Compound	Space group	System	Theory	Remark	Result
InGaZnO4	P2/m	W on In's site next to a vacancy of Ga, with its cations ordered, on the In site with 6 O neighbours at a mean 2.19 Å, net spin 2 μB at charge +2 and 1 μB at charge +1	r2SCAN	one charge would lose its carrier to a band; this method missed its lab check	(2+/1+) charge transition level above the VBM -0.09 eV; (2+/1+) charge transition level below the CBM 1.88 eV
Al8SbAs7	F-43m	interstitial O, an ordered alloy	HSE06	a lower state may be missing; may be too deep; a charge may not be stable; a less sure level; this method missed its lab check	(1+/0) charge transition level above the VBM 0.18 eV; (1+/0) charge transition level below the CBM 1.48 eV
monoclinic hafnia	-	v_O-Lu_Hf pair, O site type: 3 × Hf at mean 2.08 Å, spin polarization 0 μB at q = -1 and 1 μB at q = -2	r2SCAN	the pair isn't bound at some charges; one charge would lose its carrier to a band; this method missed its lab check	(1−/2−) charge transition level above the VBM 4.74 eV; (1−/2−) charge transition level below the CBM -0.15 eV
free-standing single layer of 1T-PtSe2 with one adsorbed silicon atom	-	-	dielectric-dependent range-separated hybrid r2SCAN	the same atoms are lower as another defect; such values missed their lab check	(0/1−) charge transition level above the VBM 1.67 eV; (0/1−) charge transition level below the CBM 0.80 eV; vacuum-referenced (0/-1) charge transition level -4.77 eV